Computed values

Within DFT-r2SCAN, Cl_O in amorphous In-Ga-Zn-O (In:Ga:Zn = 5:1:3) (mean over sites) (remark: a learned potential made the glass; not checked against measurements; a lower hop is often missed; one hop doesn't show how mobile it is) is found to have a lowest single-hop barrier (charge +1, Cl moves to another place) of 1.26 eV.